Calculated properties

- orthorhombic HfTiPt$_3$ (space group Cmcm, No. 63): SCAN density of states within about 0.4 eV of the Fermi level 0.524 states/eV per atom
- rhombohedral PtAu$_8$Ag$_6$ (space group R$\bar{3}$, No. 148), neutral Ag$_{\mathrm{Au}}$ defect (next to 6 Ag and 7 Au), calculated in a cell of 30 atoms: HSE06 density of states within about 0.4 eV of the Fermi level 0.220 states/eV per atom
- tetragonal Sn$_4$SeS$_4$ (space group I4/m, No. 87): HSE06 density of states within about 0.4 eV of the Fermi level 0.325 states/eV per atom
- Ra2LuMoO6 (space group I4/mmm), Se substituting for O, 1 in 18: HSE06 density of states within about 0.4 eV of the Fermi level 0.361 states/eV per atom
- trigonal MoAlN$_2$ (space group P3m1, No. 156), C$_{\mathrm{N}}$ defect (next to 3 Al and 1 Mo), dopant: C, 25%: AM05 density of states within about 0.4 eV of the Fermi level 0.448 states/eV per atom
- tetragonal Sc$_2$CuAg$_3$ (space group P4mm, No. 99): PBEsol density of states within about 0.4 eV of the Fermi level 0.391 states/eV per atom
- tetragonal Ti$_2$NbAl$_9$ (space group I4/mmm, No. 139), neutral Al$_{\mathrm{Nb}}$ defect, calculated in a cell of 48 atoms: r2SCAN+SOC density of states within about 0.4 eV of the Fermi level 0.307 states/eV per atom
- orthorhombic TaWSe$_4$ (space group Pmma, No. 51), neutral W$_{\mathrm{Se}}$ defect (next to 2 Ta and 1 W), calculated in a cell of 24 atoms: HSE06 density of states within about 0.4 eV of the Fermi level 0.217 states/eV per atom
- tetragonal Nb$_3$WMo$_4$ (space group P4/mmm, No. 123), vanadium-for-W substitution, 1 in every 4 substituted: r2SCAN+SOC density of states within about 0.4 eV of the Fermi level 0.585 states/eV per atom
- monoclinic HfTa$_2$Nb$_2$C$_5$ (space group C2/m, No. 12), N$_{\mathrm{C}}$ defect (next to 1 Hf, 2 Nb and 3 Ta), 1 in every 15 substituted: r2SCAN density of states within about 0.4 eV of the Fermi level 0.294 states/eV per atom
- Zr5Al2Sn (space group Fmmm), neutral Sn-on-Zr antisite (14-fold site), 32-atom cell: PBEsol density of states within about 0.4 eV of the Fermi level 1.018 states/eV per atom
- Ta$_2$GaC MAX phase, Ni$_{\mathrm{Ga}}$ defect, 1 in every 8 substituted: r2SCAN density of states within about 0.4 eV of the Fermi level 0.369 states/eV per atom
- EuAg4In8 (space group C2/m), Au substituting for Ag, 1 in 8: r2SCAN density of states within about 0.4 eV of the Fermi level 0.436 states/eV per atom, spin polarisation near the Fermi level 25.55 %, net spin moment of the cell 14.08 μB, largest spin moment on one atom 6.976 μB
- Ta2NbMoCo8 (space group P3m1), neutral Co vacancy (site 3 of 4), 36-atom cell: PBEsol density of states within about 0.4 eV of the Fermi level 1.480 states/eV per atom, spin polarisation near the Fermi level -6.81 %, largest spin moment on one atom 0.782 μB
- orthorhombic Y$_6$Au$_5$Sn (space group Cmmm, No. 65), neutral Y$_{\mathrm{i}}$ defect, calculated in a cell of 36 atoms: rev-vdW-DF2 density of states within about 0.4 eV of the Fermi level 0.716 states/eV per atom
- NiAs-type AlP (space group P63/mmc), Ir substituting for Al, 6.25% Ir: PBEsol density of states within about 0.4 eV of the Fermi level 0.153 states/eV per atom